| formula | symmetry | case | functional | remark | result |
|---|---|---|---|---|---|
| Sn2Si3C4Ge | Cm | +3% biaxial strain parallel to (001), zero out-of-plane strain | r2SCAN | - | mean distance to the nearest neighbour 2.046 Å |
| Ga7AlSb8 | P3m1 | - | PBE | doubtful: it includes the strain energy of another functional's geometry | formation energy -0.15 eV/atom |
| LiMnHf2F11 | Cm | - | r2SCAN | - | largest spin moment on one atom 4.640 μB |
| AlB4N5 | R3m | biaxially strained by -2% in the (10-10) plane | PET-MAD-S 1.6 (machine-learned potential) | - | volume 6.5 Å³/atom |
| ScGaAl2Se6 | R3 | - | r2SCAN | - | volume 21.8 Å³/atom |
| CuAlTi2O6 | P4/mmm | - | LDA | doubtful | density of states within about 0.2 eV of the Fermi level 0.052 states/eV per atom |
| Li2BiAsCl12 | P-1 | - | PBE | - | calculated smallest direct gap 0.539 eV |
| Lu2Mn3Sb3O14 | C2/m | - | PBE+U | - | formation energy -2.46 eV/atom |